DFT results

Formula	Symmetry	Case	Method	Remark	Result
La2AgCu	Pmn21, No. 31	(100) surface, 4.7 Å thick layer	HSE06	doubtful: it includes the strain energy of another functional's geometry	surface energy per unit area 0.88 J m⁻²
Nb4InC2P	P-6m2, No. 187	-	SevenNet-0 (machine-learned potential)	-	lowest optical phonon frequency at Γ (imaginary shown as negative) 55.53 1/cm
stannite Ag2CdGeSe4	-	(100) surface, 8.8 Å thick layer	HSE06	-	computed band gap 1.22 eV
Y3Sc4N7	I4mm, No. 107	point defect O_N (site 7 of 7), 7.14% O-doped	HSE06	-	computed HOMO-LUMO gap 0.000 eV
Ba2SrIn2As4	C2/m, No. 12	(010) surface, 8.7 Å thick layer	PBEsol	-	conduction band minimum below the vacuum level 3.12 eV
SrY2O4 (strontium yttrium oxide)	Cmcm, No. 63	point defect Na_Sr, substitution level 1/4	PBEsol	-	substitutional energy 4.58 eV
Ti3Cu3O	Fd-3m	S substituting for O, 1 in 4	r2SCAN	-	unit-cell edge length a 11.29 Å; mean distance between the dopant and its 6 nearest neighbours 2.284 Å; atomic volume change ΔΩ/Ω0 3.756 %
Li2Ba2ZrS5	C2/m, No. 12	point defect Pt_Li, substitution level 1/6	PBEsol	-	M_tot per cell 1 μ_B; maximum local spin moment 0.317 μ_B
Zr2TiMoC4	P-1, No. 2	-	r2SCAN	-	unit-cell edge length a 3.196 Å; length of lattice vector b 5.532 Å; c 5.535 Å
InNbO4	P2/c	Pt substituting for In, 1 in 8	AM05	doubtful: it includes the strain energy of another functional's geometry	substitutional energy 4.26 eV
FeB-type titanium monosilicide	-	-	r2SCAN	-	volume 14.7 Å3/atom
Ga6AlAsSb6	Imm2, No. 44	point defect Sn_Sb (site 3 of 3), substitution level 1/12	HSE06	-	substitutional energy 1.17 eV
BaTeSe	Imm2	(010) surface, 11.0 Å film	PET-MAD-S 1.6 (machine-learned potential)	-	surface energy per unit area 0.38 J m⁻²
Sr2NiH4	I4/mmm, No. 139	-	vdW-DF3-opt2	-	volume 14.0 Å3/atom
YbCu2Si2	I4/mmm, No. 139	(100) surface, 3.9 Å thick layer	v2-sregTM	doubtful	electronic density of states near the Fermi level (within about 0.2 eV) 0.589 states/eV per atom
NbW4CN4	P3m1, No. 156	point defect O_N (site 2 of 4), substitution level 1/16	optPBE-vdW	doubtful: it includes the strain energy of another functional's geometry	substitutional energy -0.68 eV